First-principles data

Within rev-vdW-DF2, TaMoS2Se2 [#156] is found to have an electronic DOS in a window of about ±0.2 eV centered on the Fermi energy of 0.440 states/eV per atom.

Within PBEsol, NbTi3Al4 [P4/mmm] is found to have an electronic DOS in a window of about ±0.2 eV centered on the Fermi energy of 0.710 states/eV per atom.

Within PBE, InPGe [P63/mmc] (remark: doubtful) is found to have an electronic DOS in a window of about ±0.2 eV centered on the Fermi energy of 0.484 states/eV per atom.

ScBN2 [P-6m2] (on the lattice of AlBN2) was studied in rVV10, where its electronic DOS in a window of about ±0.2 eV centered on the Fermi energy equals 0.441 states/eV per atom and its mean carrier speed at the Fermi energy equals 2.572 10⁵ m/s.